{"formula": "Al(acac)(CH3)2 adsorbate on the (111) facet of molybdenum", "case": "acac: acetylacetonate", "xc": "detailed balance with unit sticking on r2SCAN+rVV10//rev-vdW-DF2", "remark": "the same calculation in rev-vdW-DF2 missed its lab check on binding energies", "log10 of the desorption rate constant in s⁻¹ (200 °C)": -18.3, "log10 of the desorption rate constant in s⁻¹ (300 °C)": -11.6, "log10 of the desorption rate constant in s⁻¹ (400 °C)": -6.9}